{"compound": "the aqueous cleavage of the Si-Ge bond of Si(GeH3)(OH)2-GeH3 (a cluster model of SiGe) by HF with HCl", "system": "3 further explicit waters, etchant at 1 mol/L, its parts already together, associative path", "method": "PBE0-D3(BJ)/SMD//B3LYP-D4", "remark": "this method missed its lab check; ωB97M-V's barriers for Ge and SiGe are far above those from measured etch rates", "log10(k_Eyring/s⁻¹) per bond at 25 °C with 1 mol/L pre-associated etchant": -0.9}
{"compound": "(101) surface of α-cristobalite SiO2 with 4.9 Q³ silanols/nm²", "system": "band of the O-H stretch of weakly hydrogen-bonded OH bonded to Hf and Si (one mode per cell) at the reacting site after the step O-HfBr3* + H2S → O-HfBr2(SH)* + HBr (earlier: HfBr4 binds at O-H and loses Br as HBr), 1.6 nm² supercell", "method": "r²SCAN+rVV10", "remark": "such values missed their lab check in r2SCAN+rVV10; the product may have lower forms; rough for a hydrogen-bonded group", "anharmonicity-corrected wavenumber (Morse model) [cm^-1]": 3391}
{"compound": "amorphous indium gallium zinc oxide with an atomic ratio of In:Ga:Zn = 3:1:1", "system": "O atom (bonded to 3 In and 1 Ga; 3.70 Å from the defect) at an O vacancy (charge +2; the missing O was bonded to 2 In and 2 Zn; nearest metals Zn at 2.1 Å, In at 2.2 Å, In at 2.4 Å, Zn at 3.1 Å and In at 3.8 Å)", "method": "r2SCAN meta-GGA", "remark": "not checked against measurements; a learned potential made the glass; without the cell's charged background, about 0.2 eV higher per unit of positive charge; with the core hole its sign may differ", "initial-state O 1s binding energy relative to the average for oxygen in the defect-free film [eV]": 0.66, "initial-state oxygen 1s core-electron binding energy minus that of the same atom without the defect [eV]": 0.14}
{"compound": "(-111)-oriented monoclinic HfO2 after surface hydroxylation (2.3 × 10¹⁴ terminal and 2.3 × 10¹⁴ bridging OH groups/cm²)", "system": "N atom (bonded to 2 C and Si, and to Hf of the surface; one of 2 alike) of intact adsorbed SiH2(NEt2)2, θ = 0.57 nm⁻²", "method": "r²SCAN on r²SCAN+rVV10 geometries", "ground-state Bader charge of N [e]": -1.42, "net Bader charge of the core-ionized nitrogen atom, core-hole charge included [e]": -1.28, "adsorbate's uptake of Bader electrons in response to core ionisation (overstates the charge transfer)": 0.20, "spread of the N 1s initial-state shifts across like atoms (highest minus lowest) [eV]": 0.19}
{"compound": "surface reaction Me-amd(ads) + H2O2(ads) → HMe-amd(ads) + OOH(ads) on Co(0001)", "system": "HMe-amd: N,N'-dimethylacetamidine, Me-amd: N,N'-dimethylacetamidinate", "method": "r²SCAN+rVV10//rev-vdW-DF2", "remark": "the same calculation in rev-vdW-DF2 missed its lab check; a reactant or product has no intact minimum", "activation barrier with respect to the separately adsorbed reactants [eV]": 0.17}
{"compound": "bare GaAs (110) substrate", "system": "reacted Si2Cl6 (split into Cl5Si2 (on As) and Cl (on Ga)), θ = 0.74 nm⁻²", "method": "r²SCAN on r²SCAN+rVV10 geometries", "remark": "other products may be lower", "adsorption-induced vacuum level shift ΔE_vac (relative to the surface without adsorbate) [eV]": 0.06}
{"compound": "Al", "space_group": "Fm-3m", "system": "Ru randomly substituted for Al, 12.0 for every 100 atomic sites of the perfect crystal", "method": "DFT (PBEsol)", "RMS atomic displacement from lattice sites [Å]": 0.14, "largest eigenvalue of the strain tensor relative to the volume-matched perfect crystal, in any cell, accurate to within 2 points [%]": 0.7}
{"compound": "elementary step ZrI4(ads) + H(ads) → ZrI3(ads) + HI(ads) on D023-ZrAl3(110) (Al termination)", "method": "rev-vdW-DF2", "remark": "this method missed its lab check; the saddle is only one stage's, and another may be higher; DFT didn't follow the whole path", "activation barrier with respect to the separately adsorbed reactants [eV]": 2.19}
{"compound": "TaB2", "space_group": "P6/mmm", "system": "O bound to the Ta vacancy, O coordinated by 2 B, vacancy formation energy included, O from H2O releasing H2, removed Ta referenced to elemental Ta", "method": "RPBE on rescaled r²SCAN geometries", "remark": "not checked against measurements; the real crystal is probably full of vacancies, unlike this ideal one", "solution energy without ZPE correction [eV]": 3.37, "solution energy E_sol with r²SCAN ZPE [eV]": 3.19}
{"compound": "reaction CH2NH* → CH2* + NH* on Al/Cu-terminated η2-CuAl(001) (axes b < c < a)", "method": "rev-vdW-DF2", "remark": "this method missed its lab check", "activation energy (Ea) relative to the adsorbed reactant state [eV]": 1.68, "transition-state energy referenced to the vapor-phase reactant [eV]": -0.50}
{"compound": "a free-standing (100) film of 6 cation layers cut from polar orthorhombic (Pca21) Hf0.5Zr0.5O2", "system": "polar axis c, Hf and Zr in alternate planes, 1×2 cell, bare, doped with 2 Nd for Hf and 1 O vacancy per 51 Å² cell, dopants in the second cation layer at the face with the lower vacuum level before doping", "method": "one-shot HSE06 on r²SCAN+rVV10 orbitals and geometries", "remark": "not checked against measurements; the doped film is only metastable; the k-mesh can miss a band edge; 4f levels left out", "E_vac − E_VBM at the face with the higher vacuum level before doping [eV]": 8.36, "ionisation energy at the face with the lower vacuum level before doping [eV]": 7.32, "χ at the face whose vacuum level was higher before doping [eV]": 4.00, "EA of the face with the lower vacuum level before doping [eV]": 2.97, "computed E_gap (counting any surface states) [eV]": 4.35}
{"compound": "bare GaP(110)", "system": "etch step *GaBr + HBr(g) → *GaBr-Br + H (on 1 P), where Br is shared with Ga (HBr splitting its H-Br bond; once the site has reacted with 1 HBr), 1.25 nm² cell", "method": "r²SCAN+rVV10", "remark": "not checked against measurements", "adsorption energy before reaction (negative if bound) [eV]": -0.82}